Calculated properties

According to r²SCAN on HSE06 geometries, Se on Si's site next to interstitial O in diamond cubic Si in Fd-3m (charge +1, spin 1/2, about Cs symmetry, nucleus: Si with 3 Si at 2.34 Å and 1 Se at 2.43 Å, 4.22 Å from the atom with the most spin) (remark: probably depends on the cell's size; the isotropic part lacks core polarization) has a ²⁹Si Fermi contact term of -11.5 MHz and an axial component b of the ²⁹Si hyperfine tensor (A∥ = a + 2b) of -7.36 MHz. At the r²SCAN on HSE06 geometries level, As_Si–Si_C in 4H-carborundum in P63mc, no. 186 (4H polytype, charge 0, spin 1/2, on the hexagonal site of C and the quasi-cubic site of Si, about Cs symmetry, nucleus: Si with 3 Si at 2.16 to 2.18 Å and 1 As at 2.21 Å, part of the defect, 2.21 Å from the atom with the most spin) (remark: this charge is never the stable one; rough, as it's sensitive to the k-mesh; the isotropic part lacks core polarization) shows a ²⁹Si Fermi contact term of -21.1 MHz and an axial component b of the ²⁹Si hyperfine tensor (A∥ = a + 2b) of -1.40 MHz.